Calculated properties

According to r²SCAN, HfZn₃ [I4/mmm, #139] has a D_calc of 9.73 g cm⁻³, an energy relative to competing phases of 26 meV/atom, a cohesion energy of 2.91 eV atom⁻¹ and a density of states at the Fermi energy of 0.53 per eV per atom. According to r²SCAN, Nb₃N₄ [C2/m, #12] (NSP calculation) has a D_calc of 7.26 g cm⁻³, a cohesion energy of 6.65 eV atom⁻¹ and a density of states at the Fermi energy of 0.123 per eV per atom. According to r²SCAN, PmScSiO₅ [C2/c, #15] has a D_calc of 4.65 g cm⁻³ and an energy relative to competing phases of 72 meV/atom. According to r²SCAN, Be₃In₂O₄ [Cmm2, #35] has a D_calc of 5.19 g cm⁻³, an energy relative to competing phases of 61 meV/atom, a cohesion energy of 5.33 eV atom⁻¹ and a density of states at the Fermi energy of 0.07 per eV per atom. At the r²SCAN level, Ge₂Si [C2, #5] shows a D_calc of 4.40 g cm⁻³, an energy relative to competing phases of 7 meV/atom and a cohesion energy of 4.13 eV atom⁻¹. According to r²SCAN+U, Li₂Zn₄Co₂Mn₃TiO₁₆ [P2₁, #4] has a D_calc of 5.20 g cm⁻³ and an energy relative to competing phases of 6 meV/atom. According to r²SCAN, VCuSi [C2/c, #15] has a D_calc of 6.30 g cm⁻³, an energy relative to competing phases of 63 meV/atom, a cohesion energy of 4.73 eV atom⁻¹ and a density of states at the Fermi energy of 0.47 per eV per atom. According to r²SCAN, ZrCoPd₂ [Pm, #6] has a D_calc of 9.78 g cm⁻³, an energy relative to competing phases of 85 meV/atom, a cohesion energy of 5.20 eV atom⁻¹ and a density of states at the Fermi energy of 0.42 per eV per atom. According to r²SCAN, ZnHfMoO6 [P312] has a D_calc of 7.08 g cm⁻³, an energy relative to competing phases of 127 meV/atom and a cohesion energy of 5.85 eV atom⁻¹. According to r²SCAN+rVV10, ordered Mg₀.₅Hg₀.₂₅Cd₀.₂₅Te [I-4, #82] has a D_calc of 5.32 g cm⁻³, an energy relative to competing phases of 10 meV/atom and a cohesion energy of 2.64 eV atom⁻¹. At the r²SCAN+rVV10 level, Sr₂PtPI [R3m, #160] shows a D_calc of 6.29 g cm⁻³, an energy relative to competing phases of 23 meV/atom, a cohesion energy of 4.46 eV atom⁻¹ and a density of states at the Fermi energy of 0.21 per eV per atom. At the r²SCAN level, Hf₃Ti₂N₆ [C2/m, #12] shows a D_calc of 9.40 g cm⁻³, an energy relative to competing phases of 115 meV/atom, a cohesion energy of 6.98 eV atom⁻¹ and a density of states at the Fermi energy of 0.29 per eV per atom. According to r²SCAN+rVV10, BiRuF₇ [P-1, #2] has a D_calc of 5.78 g cm⁻³, an energy relative to competing phases of -2 meV/atom and a cohesion energy of 3.99 eV atom⁻¹. At the r²SCAN level, MgZnBeO₃ [Cc, #9] shows a D_calc of 4.20 g cm⁻³, an energy relative to competing phases of 68 meV/atom and a cohesion energy of 5.04 eV atom⁻¹. At the r²SCAN+U+rVV10 level, TiAsO₃ [C2, #5] shows a D_calc of 4.17 g cm⁻³ and an energy relative to competing phases of 39 meV/atom. According to r²SCAN, B27 titanium monosilicide has a D_calc of 4.28 g cm⁻³, an energy relative to competing phases of -45 meV/atom, a cohesion energy of 5.47 eV atom⁻¹ and a density of states at the Fermi energy of 0.24 per eV per atom. When it is measured, the density is 4.32 g/cm³ (orthorhombic, theoretical density). According to r²SCAN+rVV10, Ag₂ZnSn [P4/mmm, #123] has a D_calc of 8.97 g cm⁻³, an energy relative to competing phases of 113 meV/atom, a cohesion energy of 2.79 eV atom⁻¹ and a density of states at the Fermi energy of 0.31 per eV per atom. At the r²SCAN level, MoGa₂Si [P4/nmm, #129] shows a D_calc of 6.27 g cm⁻³, an energy relative to competing phases of 151 meV/atom, a cohesion energy of 4.13 eV atom⁻¹ and a density of states at the Fermi energy of 0.30 per eV per atom. At the r²SCAN level, CuZr2N3 [P-6m2] shows a D_calc of 5.96 g cm⁻³, an energy relative to competing phases of 119 meV/atom and a cohesion energy of 6.23 eV atom⁻¹. At the r²SCAN level, Hf₂Mn₄Zn₃C₃ [Cmcm, #63] shows a D_calc of 8.95 g cm⁻³, an energy relative to competing phases of 89 meV/atom, a cohesion energy of 4.76 eV atom⁻¹ and a density of states at the Fermi energy of 0.14 per eV per atom. According to r²SCAN, Sc₂Rh₃In [P-3m1, #164] has a D_calc of 8.67 g cm⁻³, an energy relative to competing phases of 8 meV/atom, a cohesion energy of 5.43 eV atom⁻¹ and a density of states at the Fermi energy of 0.19 per eV per atom. According to r²SCAN, CrAuAl₂ [Pmn2₁, #31] (NSP calculation) has a D_calc of 8.73 g cm⁻³, a cohesion energy of 3.52 eV atom⁻¹ and a density of states at the Fermi energy of 0.997 per eV per atom. At the r²SCAN level, SrSc₂IrO₆ [Pc, #7] shows a D_calc of 6.44 g cm⁻³, an energy relative to competing phases of 82 meV/atom, a cohesion energy of 6.19 eV atom⁻¹ and a density of states at the Fermi energy of 0.18 per eV per atom. At the r²SCAN level, CoPd₇Ga₄ [Pm, #6] shows a D_calc of 10.43 g cm⁻³, an energy relative to competing phases of 47 meV/atom, a cohesion energy of 4.28 eV atom⁻¹ and a density of states at the Fermi energy of 0.35 per eV per atom. At the r²SCAN+U level, LaMnF₆ [P-1, #2] shows a D_calc of 4.71 g cm⁻³ and an energy relative to competing phases of 24 meV/atom. At the r²SCAN level, C54 TiGe2 [Fddd] (no spin) shows a D_calc of 6.76 g cm⁻³, a cohesion energy of 4.54 eV atom⁻¹ and a density of states at the Fermi energy of 0.33 per eV per atom. In the lab, TiGe2 (TiSi2 type, Fddd) shows a density of 6.69 g/cm³ (X-ray). At the r²SCAN level, MgGa2O2 [P-3m1] shows a D_calc of 5.33 g cm⁻³, an energy relative to competing phases of 147 meV/atom, a cohesion energy of 4.38 eV atom⁻¹ and a density of states at the Fermi energy of 0.09 per eV per atom. According to r²SCAN, Mn₂Si [F-43m, #216] has a D_calc of 5.04 g cm⁻³, an energy relative to competing phases of 297 meV/atom, a cohesion energy of 3.75 eV atom⁻¹ and a density of states at the Fermi energy of 0.56 per eV per atom. In the lab, Mn2Si (phase not stated) shows a density of 6.2 g/cm³ (288 K). According to r²SCAN, AgZnAlO₃ [P2₁/m, #11] has a D_calc of 6.00 g cm⁻³, an energy relative to competing phases of 40 meV/atom and a cohesion energy of 4.70 eV atom⁻¹. According to r²SCAN+rVV10, BiNbSe₄ [P3, #143] has a D_calc of 6.57 g cm⁻³, an energy relative to competing phases of 31 meV/atom and a density of states at the Fermi energy of 0.19 per eV per atom. At the r²SCAN level, Mn₁₁W₃N₁₄ [C2, #5] shows a D_calc of 6.57 g cm⁻³, an energy relative to competing phases of 12 meV/atom, a cohesion energy of 5.11 eV atom⁻¹ and a density of states at the Fermi energy of 0.25 per eV per atom. At the r²SCAN level, LaCo₄B [P6/mmm, #191] shows a D_calc of 8.26 g cm⁻³ and a cohesion energy of 4.93 eV atom⁻¹.